Simulation summary

formula  method  remark  result
one adsorbed Ag atom on an W(110) substrate  r²SCAN+rVV10  this method missed its lab check on barriers  adatom migration barrier for hopping in the most favourable direction 0.214 eV
RhCl2Br → RhCl2 + Br (gas phase)  PBE0-D3(BJ)//ωB97X-D3(BJ)  not checked against measurements; a ground state's spin is unsure  dissociation energy at 0 K 1.58 eV